First-principles data

- hafnium monocarbide [Fm-3m], vacancy-mediated migration of germanium, on Hf's site, paired with a vacancy of Hf: optB86b-vdW on r2SCAN geometries (remark: not checked against measurements; activation energies built on it missed their lab check) 3D migration barrier 5.26 eV, peak energy of the highest impurity–vacancy exchange step, measured from the most strongly bound impurity–vacancy pair 2.04 eV
- cyclo[CH(SiH3)CHCHCHCH](ads) → Cp(ads) + SiH3(ads) on NiSi(010) with Ni/Si termination (b < a < c setting): optB88-vdW//rev-vdW-DF2 (remark: not checked against measurements; a pose with a barely broken bond is lower) reaction energy for separately adsorbed reactants and products -0.05 eV
- Zr/Hf(0001) (single adatom, B step, triangular microfacet): transition-state theory on PBEsol (remark: the same calculation in r2SCAN+rVV10 missed its lab check on barriers; the prefactor is assumed, and may be tenfold off; only a scale, as the barrier is under 3 kT) Γ_ex per path for step descent at 250 °C 9.8e+10 s⁻¹, Γ_ex per path for step descent at 400 °C 1.8e+11 s⁻¹
- Si₂Ge≡Ge• centre near the SiO2/relaxed Si0.25Ge0.75(001) interface, 0.9 Å into the Si0.25Ge0.75 from interface 1, total charge 0, reaction: Ge-H + H2O → Ge-OH + H2: r2SCAN+rVV10 (remark: one path at one site in one model; an end point may not be fully relaxed; the products have a lower arrangement; not checked against measurements) backward barrier 0.95 eV
- AlMo3 [Pm-3n], Cr3Si-type structure, in tension along [111], other stresses relaxed: r2SCAN meta-GGA lateral strain normal to both the tensile axis and [1-10] at 1% elongation -0.3 %, lateral strain normal to both the tensile axis and [1-10] at 2.5% elongation -0.7 %, lateral strain normal to both the tensile axis and [1-10] at 5% elongation -1.3 %, lateral strain normal to both the tensile axis and [1-10] at 7.5% elongation -1.9 %, lateral strain normal to both the tensile axis and [1-10] at 10% elongation -2.5 %, lateral strain normal to both the tensile axis and [1-10] at 12.5% elongation -3.1 %
- Al3Ni2 [P-3m1], La_Al, the lowest of the inequivalent sites: PBEsol on r2SCAN geometries (remark: not checked against measurements) heat of solution of lanthanum (references: bulk La and bulk Al) 2.45 eV
- the reaction (CH3)2NNH2* → CH3N(CH2)NH2* + H* on Rh(111) precovered with 1.9 acac per nm², 1.57 nm² cell, acac: acetylacetonate: optB88-vdW//rev-vdW-DF2 (remark: the same calculation in rev-vdW-DF2 missed its lab check on clean surfaces' barriers; the barrier may be too high, as the path starts above the reactants' lowest state; any barrier to entering the layer is left out) saddle-point energy with respect to the gaseous reactant -0.95 eV
- amorphous Ga2O3, O atom (bonded to 3 Ga; 3.69 Å from the defect) (the higher in coupling of 2 such) at interstitial H (charge -1; as H on metal; nearest metals Ga at 1.5 Å, Ga at 2.6 Å, Ga at 3.4 Å, Ga at 3.4 Å and Ga at 3.5 Å): LAK on r2SCAN geometries (remark: such values missed their lab check; a learned potential made the glass; usually not the lowest form at this charge) ¹⁷O quadrupolar coupling constant C_Q 6.02 MHz